Q: What does r²SCAN-D4//ωB97X-D3(BJ) give for gaseous BaI (name: barium monoiodide) (remark: not checked against measurements; the neutral has a lower form; probably a little low, as the bonds to iodine come out too short)?
A: The electron affinity (vertical) is 0.81 eV.

Task: estimate the transition-state theory on optB88-vdW//r²SCAN+rVV10 result for the reaction BuCHCH2 → C6H11* + H* (by C-H scission, on the surface's metal atoms; BuCHCH2 = 1-hexene) on TiN (100), bare (1.16 nm² cell, gas at 10 Pa) (remark: r2SCAN+rVV10 missed its lab check on sticking probabilities; crowded by its periodic images).
Answer: k<sub>B</sub> T² d ln k/dT for the reaction from the adsorbed state at 250 °C 1.19 eV and log10 of the forward rate constant from the adsorbed state (s⁻¹) at 250 °C 1.3

Q: What does ωB97M-V//r²SCAN+rVV10 give for the reaction Al* + 3 F* + 3 Ga(NMe2)3(g) → Al vacancy + Al(NMe2)3(g) + 3 GaF(NMe2)2(g) at a top Al atom (originally bonded to 3 F and 3 O) on fluorinated α-Al2O3(0001), with 10.2 F per nm² (in a rebuilt form of the surface, 1.37 nm² cell) (remark: r2SCAN+rVV10 missed its lab check on which materials etch; the starting site has a lower form; the surface has many rebuilt forms, and lower ones may exist)?
A: The overall reaction energy, normalized per atom removed is 5.57 eV.

Q: What does r²SCAN+rVV10 + spin-orbit coupling give for Mo on W's site beside an adatom of H in free-standing monolayer 2H-WSe2 (remark: the same atoms are lower as another defect; such values missed their lab check)?
A: The (+/0) thermodynamic transition level above the valence band edge is 0.35 eV, the donor ionization energy (+/0) is 1.07 eV, the ε(+1/0) vs. vacuum is -4.74 eV, the acceptor ionization energy (0/−) is 1.25 eV, the (0/−) thermodynamic transition level below the conduction band edge is 0.16 eV and the ε(0/-1) vs. vacuum is -3.84 eV.

Task: estimate the ωB97X-D3(BJ) result for the product complex of the gas-phase ligand exchange RhCl3 + Zn(C2H5)2 → Rh(C2H5)Cl2 + Zn(C2H5)Cl (singlet).
Answer: Hirshfeld charge of the first reactant fragment -0.38 e

Q: What does harmonic transition-state theory on optB88-vdW//rev-vdW-DF2 give for the elementary step *CoH → *Co + *H on Co(0001) (remark: the same calculation in rev-vdW-DF2 missed its lab check on barriers; the saddle is mainly another motion than the bond's breaking)?
A: The decadic logarithm of the forward rate coefficient in s⁻¹ at 200 °C is 12.6, the decadic logarithm of the forward rate coefficient in s⁻¹ at 300 °C is 12.7, the decadic logarithm of the forward rate coefficient in s⁻¹ at 400 °C is 12.8 and the log10 of the reverse reaction rate per site in s⁻¹ at unit coverages and 300 °C is 10.4.

Task: estimate the r²SCAN result for Ti substituting for Si at the metastable form of the coincidence interface of C54 TiSi2(001) with N-terminated wurtzite AlN(000-1) (substituting for Si 2.8 Å from the interface plane, one antisite atom per 0.79 nm², matched at 4:9 surface cells, rotated by 0.1°, AlN strained by 2.5% and 1.9%, with a the shortest axis and c the longest) (remark: not checked against measurements; an idealized interface, with no sites tried inside the AlN; the clean interface may be only metastable).
Answer: segregation energy from substitutional solution in the TiSi<sub>2</sub> bulk (negative when the solute is bound) -1.33 eV

Q: What does r²SCAN give for a free-standing 0.62 nm thick (100) film of Au (Fm-3m) (3 atomic layers, 300 K, current along [001]) (remark: not checked against measurements)?
A: The ballistic Landauer conductance per width is 7.77 G₀/nm, the ballistic Landauer conductance per cross-sectional area G/A is 0.972 ×10¹⁵ S/m², the ratio of ballistic conductance per cross-sectional area to that of the bulk is 1.12 and the fraction of bulk conductivity at the same constant scattering time is 1.10.

Task: estimate the DFT-LDA result for an antiparallel PtS<sub>2</sub>/HfS<sub>2</sub> heterobilayer with AbC BaC stacking (PtS<sub>2</sub> on top) (sites lettered from the bottom, anions in capitals, strained to a common lattice) (remark: not checked against measurements).
Answer: calculated band gap E<sub>g</sub> 0.61 eV

Task: estimate the RPBE result for F on an interstitial site at the 90° (edge) 1/2⟨110⟩ dislocation in cubic Ni (nickel) (Fm-3m) (Burgers vector 1/2⟨110⟩, line along ⟨112⟩, glide plane (111), one defect per 8.7 Å of line).
Answer: distance between F and its closest neighboring atom in the bulk 1.9 angstrom, Löwdin partial charge of F in bulk material -0.56 e and Hirshfeld magnetic moment of F in the bulk 0.09 μ_B

Q: What does rev-vdW-DF2 give for *CH<sub>3</sub>CH → *CH<sub>3</sub>C + *H over Rh(111) (remark: not checked against measurements)?
A: The reaction energy with each species adsorbed separately is -0.79 eV.

Q: What does transition-state theory on r²SCAN+rVV10 give for (benzene)(1,3-cyclohexadiene)ruthenium adsorbed on a full inhibitor layer of acetic acid (bound by AcOH + OH* → C2H3O2* + H2O; 0.7 per nm²) on methylated a-SiO<sub>2</sub> slab modeling SiOCH, bearing 2.8 Si-CH<sub>3</sub> groups and 1.4 OH groups per nm² (1.45 nm² cell, gas at 10 Pa) (remark: not checked against measurements; one patch of a glass that a learned potential made; the slab may have a lower form; with estimated vibrations)?
A: The common logarithm of the fraction of sites occupied by the intact molecule at equilibrium at 250 °C, disregarding reactions is -9.0.